Calculations on the reaction H2O* → OH* + H* on Ru(10-15) precovered with 2.4 Me-amd per nm² (1.69 nm² cell, Me-amd: N,N'-dimethylacetamidinate) with optB88-vdW//rev-vdW-DF2 (remark: the same calculation in rev-vdW-DF2 missed its lab check on clean surfaces' barriers; the clean surface's cell may differ in width) yield a transition-state destabilization relative to the clean surface, both energies referenced to the gas (positive = less stable) of 0.32 eV.
With RPBE//rev-vdW-DF2, we obtain for the reaction Ir(C2H4)2(acac)* → Ir(C2H4)2* + acac* on Ir(211) precovered with 2.2 Si per nm² (1.82 nm² cell, acac: acetylacetonate) (remark: the clean surface's value is doubtful; it binds differently on the clean surface) a transition-state destabilization relative to the clean surface, both energies referenced to the gas (positive = less stable) of 0.16 eV.
Calculations on the CH3CH2OH* → CH3CHOH* + H* step on rhodium(111) carrying 2.5 preadsorbed N,N'-dimethylacetamidinate (Me-amd) ligands per nm² (1.57 nm² cell, Me-amd: N,N'-dimethylacetamidinate) with optB88-vdW//rev-vdW-DF2 (remark: the same calculation in rev-vdW-DF2 missed its lab check on clean surfaces' barriers; it binds differently on the clean surface; the clean surface's cell may differ in width) yield a transition-state destabilization relative to the clean surface, both energies referenced to the gas (positive = less stable) of -0.02 eV.